Computed values

Crystal & Symmetry & Case & Method & Remark & Result \\
\hline
gaseous GeCl2(NMe2) & - & name: dichloro(dimethylamido)germanium & ωB97M-V//ωB97X-D3(BJ) & - & ΔE$_{relax}$ (anion, neutral geometry → anion geometry) -0.92 eV \\
a-TiO$_{2}$ slab with 4.1 surface OH per nm² & - & reaction HfCl4 → HfCl3* + Cl*, 1.46 nm² surface unit cell & rev-vdW-DF2//r2SCAN+rVV10 & not checked against measurements; one patch of a glass that a learned potential made; other bonds change too & ΔE$_{r}$ for forming the adsorbed products from the non-interacting reactants -1.35 eV \\
a-InGaZnO$_{4}$ model prepared by cooling at 270 K/ps & - & O atom (bonded to 2 In and 1 Zn; 1.73 Å from the defect) at interstitial H (charge -1; as a hydroxyl; nearest metals Zn at 2.6 Å, In at 2.6 Å, In at 2.7 Å, Ga at 3.0 Å and In at 3.4 Å) & LAK on r2SCAN geometries & such values missed their lab check; a learned potential made the glass; metals trap two of the electrons, and in HSE06 such forms are almost never as stable as charge +1 & C_Q(¹⁷O) 2.92 MHz \\
oxygen-vacancy–fluorine complex near the interface of an amorphous Al$_{2}$O$_{3}$ film on amorphous InGaZn$_{4}$O$_{7}$ & - & 0.2 Å deep in a-InGaZn$_{4}$O$_{7}$, measured from interface 2 & HISS & one site in one model; shallow levels aren't counted; includes a wider rearrangement of the stack & stable defect charge from VBM to CBM of amorphous InGaZn$_{4}$O$_{7}$ 1 e \\
zinc-blende Si$_{0.5}$Ge$_{0.5}$ & #216 & interstitial Zn, ordered alloy, at the energy minimum of the migration path & hybrid DFT (HSE06) & not checked against measurements & relaxation volume ΔV$_{rel}$ of the 0 charge state 13.9 Å^3 \\
gas-phase DEA reaction InCl$_{3}$(PH$_{3}$) + e⁻ → InCl$_{2}$(PH$_{3}$) + Cl⁻ & - & - & r2SCAN-D4//ωB97X-D3(BJ) & not checked against measurements & 0 K thermochemical limit for the reaction 0.27 eV \\
gas-phase DEA reaction SiCl$_{3}$Br + e⁻ → SiCl$_{3}$ + Br⁻ & - & - & r2SCAN-D4//ωB97X-D3(BJ) & not checked against measurements & 0 K thermochemical limit for the reaction 0.48 eV \\
gas-phase reaction Mg(SMe)2 → Mg(SMe) + SMe & - & - & PBE0-D3(BJ) & - & Mg-S bond length to the leaving ligand in the reactant 2.284 Å; Wiberg-Mayer bond order to the leaving group (total) 0.48; reciprocal of the compliance constant of the bond that breaks 164 N/m; Σq_Bader over the atoms of the leaving ligand, reactant state -0.79 e; electronic dissociation energy to frozen fragments 307 kJ/mol \\
amorphous oxide with a metal composition of In:Ga:Zn = 1:2:1 & - & Ga atom (with a share of the trapped electrons; neighbours O at 1.85, 1.92 and 1.97 Å; nearest metal Zn at 2.44 Å; 1.44 Å from the defect) at an O vacancy holding one H (charge -1; as H on metal; the missing O was bonded to 3 Ga; nearest metals Ga at 1.4 Å, Zn at 2.0 Å, Ga at 2.3 Å, Zn at 3.0 Å and Ga at 3.2 Å) & DFT (r2SCAN) & a learned potential made the glass; metals trap two of the electrons, and in HSE06 such forms are almost never as stable as charge +1 & additional s electron count in the atom's sphere compared with its defect-free value 0.12 \\
one In atom on unsupported monolayer h-BN with one missing B atom & - & - & RPBE on r2SCAN+rVV10 geometries & the same calculation in r2SCAN+rVV10 missed its lab check & E$_{sheet}$ + E$_{free}$ atom − E$_{sheet}$+atom at the most stable site 5.18 eV; transition-state energy relative to the isolated atom, for passage through the sheet -3.72 eV; energy relative to an adatom on the pristine sheet at its deepest site -5.29 eV; transition-state energy for passing through the sheet, relative to an adatom on the pristine sheet -3.83 eV \\
single-layer Ga$_{2}$S$_{3}$ with an α-In$_{2}$Se$_{3}$-type structure & - & at +2% biaxial strain, in a form that is polar, but stacked as AbBaC, on the polar form's lattice & DFT (PBEsol) & not checked against measurements & total-energy difference E − E(polar) 4.68 meV per 5-atom cell \\
rhombohedral Cs$_{4}$Au$_{7}$Sn$_{2}$ & #166 & after r2SCAN structural relaxation & HSE06 + Boltzmann transport with a constant mean free path & the same calculation in r2SCAN missed its lab check; a component's sign depends on the scattering that is assumed & initial slope dρ_H/dB of the ordinary Hall resistivity for B ∥ a at 295 K (negative if electron-like) 0.195 ×10⁻¹⁰ m³/C; ordinary weak-field Hall coefficient at 295 K with the field along the c axis (negative for electron-like carriers) -38.9 ×10⁻¹⁰ m³/C; directionally averaged low-field Hall coefficient R$_{0}$ at T = 295 K -12.8 ×10⁻¹⁰ m³/C \\
amorphous In-Ga-Zn oxide (In:Ga:Zn = 1:1:4) & - & Zn atom (bonded to 4 O; 3.89 Å from the defect) (the lower in coupling of 2 such) at an O vacancy holding one H (charge -1; as H on metal; the missing O was bonded to 1 In and 3 Zn; nearest metals Ga at 1.5 Å, In at 1.8 Å, Zn at 2.5 Å, Zn at 2.6 Å and Zn at 3.3 Å) & DFT (r2SCAN) & such values missed their lab check; a learned potential made the glass; metals trap two of the electrons, and in HSE06 such forms are almost never as stable as charge +1 & electric quadrupole interaction constant C_Q(⁶⁷Zn) -22.7 MHz; η$_{Q}$ 0.83 \\
perovskite-phase SrTiO$_{3}$ & - & R3c phase, no external stress & DFT (PBEsol) & this method missed its lab check; its symmetry isn't settled & calculated band gap E$_{g}$ 2.12 eV \\
a free-standing (111) film of 5 cation layers cut from polar orthorhombic (Pca21) HfO2 & - & polar axis c, in-plane lattice relaxed, with areas as cut, with 1 × (OH⁻ added on the positive face and H⁺ added on the negative face) per 45 Å² cell & r2SCAN+rVV10 & not checked against measurements & mean d(M–O_2c) at the P⁻ surface 1.98 Å; average Bader charge of O bonded to 2 cations at the negative polar face -1.27 e; mean d(M–O_3c) at the P⁻ surface 2.13 Å; average Bader charge of O bonded to 3 cations at the negative polar face -1.33 e; mean d(M–O_4c) at the P⁻ surface 2.16 Å; average Bader charge of O bonded to 4 cations at the negative polar face -1.33 e \\
aqueous conversion of [Fe(C6H5O7)(H2O)3]⁻ (octahedral, quintet, ligand bound by 1 alcohol OH and 2 carboxyl O, protonated at coordinated alcohol O) to [Fe(C6H5O7)(H2O)4]⁻ (octahedral, quintet, ligand bound by 2 carboxyl O, protonated at alcohol O) & - & balanced by liquid water; ligand, in any protonation state: citrate & ωB97M-V/SMD//B3LYP-D4 with no outer waters & not checked against measurements & change in standard Gibbs free energy at 25 °C 39.3 kJ/mol \\
RuF3 on RuAl(100) with Al termination and an F precoverage of 11.2 per nm² & - & 1.07 nm² surface supercell & RPBE//rev-vdW-DF2 & the same calculation in rev-vdW-DF2 missed its lab check on clean surfaces; the surface itself rearranges; the layer rearranges into a higher form than its reference, and a lower one may exist & E$_{ads}$ (negative if bound) -1.98 eV \\
WCl2 adsorbed on Si-terminated tetragonal WSi2(112) & - & - & RPBE//rev-vdW-DF2 & the same calculation in rev-vdW-DF2 missed its lab check & E$_{form}$ (ref. W(s), HCl(g), H$_{2}$(g)) -1.71 eV \\
gaseous BH2(OH) & - & name: hydroxyborane & ωB97M-V without VV10//ωB97X-D3(BJ) & - & electric dipole moment 1.54 D \\
OH-terminated α-cristobalite SiO$_{2}$(101), 4.9 single SiOH/nm² & - & reaction O-H* + VO(OiPr)3 → O-VO(OiPr)2* + iPrOH (first ligand exchange), surface cell area 1.63 nm² & ωB97M-V//r2SCAN+rVV10 & r2SCAN+rVV10 missed its lab check on barriers & forward reaction barrier from the adsorbed state 0.84 eV; transition state energy with respect to the isolated reactants -0.59 eV; backward barrier from the adsorbed products 0.17 eV; overall energy barrier including desorption (largest rise from any state to a later one) 0.84 eV \\
the gas-phase reaction TaCl2(NMe2)3 → TaCl(NMe2)3 + Cl & - & - & ωB97M(2)//PBE0-D3(BJ) & - & bond dissociation enthalpy at 298 K 412.8 kJ/mol \\
monoclinic ZrO$_{2}$ & - & Zr interstitial, charge +1, spin 1/2, about C1 symmetry, nucleus: O with 4 Zr at 2.13 to 2.26 Å, 4.7 Å from the atom with the most spin & r2SCAN on HSE06 geometries & - & ¹⁷O quadrupolar coupling constant C$_{Q}$ -0.65 MHz; local spin population from Voronoi analysis 0.016 electrons \\
gaseous MgCl(OH)⁺ & - & doublet, cation of: chloro(hydroxo)magnesium & ωB97X-D3(BJ) & - & zero-point energy correction 0.365 eV \\
OSG (SiCOH) with a Si-CH$_{2}$-Si to Si-O-Si ratio of 1:3 (Si$_{32}$C$_{16}$O$_{48}$H$_{32}$ cell) & - & one CH4 molecule, transition state at the bottleneck of one cell, ring of 8 Si, 2 C and 6 O atoms, centered 1.49 Å from the nearest atom of the unperturbed glass, shortest contact H–H 2.07 Å & r2SCAN+rVV10 & the glass is a bond-switching model & harmonic wavenumber ν̃ of the highest-frequency guest mode in a rigid glass matrix 3270 cm-1; rigid-host harmonic frequency ω of guest mode 2 (in descending order of frequency) 3210 cm-1; 3rd highest harmonic frequency of the guest (host atoms fixed) 3180 cm-1; 4th highest harmonic frequency of the guest (host atoms fixed) 3070 cm-1; 5th highest harmonic frequency of the guest (host atoms fixed) 1570 cm-1; 6th highest harmonic frequency of the guest (host atoms fixed) 1550 cm-1 \\
GaP & - & interstitial H, charge +1, atom: P with 1 H at 1.42 Å and 3 Ga at 2.37 Å, 1.4 Å from the defect & DFT (r2SCAN) & - & net Bader charge on P in the ground state -0.08 e; change in P Bader charge relative to the perfect crystal 0.72 e \\
amorphous oxide with a metal composition of In:Ga:Zn = 3:1:1 & - & In atom (with a share of the trapped electrons; neighbours O at 2.17, 2.17, 2.18 and 2.40 Å; nearest metal Zn at 2.75 Å; 1.66 Å from the defect) at an O vacancy (charge 0; the missing O was bonded to 2 In and 2 Zn; nearest metals In at 1.7 Å, Zn at 2.1 Å, In at 2.2 Å, Zn at 2.6 Å and Ga at 3.2 Å) & HSE06 ΔSCF on r2SCAN geometries & not checked against measurements; a learned potential made the glass & In 3d XPS binding energy shift vs. the mean over In atoms in the defect-free film -0.32 eV \\
Re(0001) with 3.8 O per nm² on its terrace & - & etch step *ReO + *O → ReO2(g) (the Re is an adatom, and takes O from the terrace), 1.05 nm² cell & transition-state theory on rev-vdW-DF2//r2SCAN+rVV10 & not checked against measurements; the products lie above the transition state & log10(k [s⁻¹]) of the activated step at 25 °C 2.7; log10(k [s⁻¹]) of the activated step at 250 °C 6.8; log10(k [s⁻¹]) of the activated step at 600 °C 9.0 \\
pristine p(2×2)-reconstructed Si(100) with buckled dimers & - & Ta atom (bonded to 5 F, and to Si of the surface) of intact adsorbed TaF5, adsorption density 0.85 nm⁻² & r2SCAN+rVV10 & partly dissociated, with a bond stretched by over 18% & d$_{min}$(Ta–F) 1.83 Å; maximum Ta–F bond length 2.33 Å; r(Ta_ads–Si_surf) 2.70 Å; Δz above the uppermost heavy atom of the adsorbate-free surface 2.4 Å \\
adsorbed CH$_{2}$NH on Si-terminated TaSi$_{2}$(10$\bar{1}$2) & - & - & detailed balance with unit sticking on r2SCAN+rVV10//rev-vdW-DF2 & the same calculation in rev-vdW-DF2 missed its lab check on binding energies; the surface itself rearranges & log10 of the desorption rate constant in s⁻¹ at 200 °C -5.0; log10 of the desorption rate constant in s⁻¹ at 300 °C -1.0; log10 of the desorption rate constant in s⁻¹ at 400 °C 1.8 \\
second TS of H$_{3}$PO$_{4}$-promoted hydrolytic Si–N bond scission in aqueous Si(OH)$_{3}$-NHCH$_{3}$ (a molecular model of SiCN) & - & 3 further explicit waters, etchant at 1 mol/L, associative path; at this point: H transfer & ωB97M-V/SMD//B3LYP-D4 & - & Wiberg bond index of the Si–N bond to the leaving group 0.43; intrinsic atomic orbital (IAO) charge on the Si center 1.86 e; net atomic charge of the leaving N from IAO population analysis -0.61 e \\
[Ru(C$_{2}$H$_{4}$N$_{4}$)(H$_{2}$O)$_{5}$]3+ cation in aqueous media & - & octahedral, doublet, ligand bound by 1 ring N, protonated at ring N; ligand, in any protonation state: 3-amino-1,2,4-triazole & ωB97M-V/SMD//B3LYP-D4 with no outer waters & - & WBI(Ru–N_ring) 0.62; lowest Ru–H2O bond order (Wiberg) 0.32; largest Ru–water Wiberg bond order 0.40 \\
alpha-Al$_{2}$O$_{3}$ & - & O-site N, charge +2, spin 1/2, about C1 symmetry, nucleus: Al with 5 O at 1.75 to 2.08 Å and 1 N at 2.06 Å, 2.06 Å from the atom with the most spin & r2SCAN on HSE06 geometries & - & ²⁷Al quadrupolar coupling constant 5.53 MHz; local spin population from Voronoi analysis 0.006 electrons \\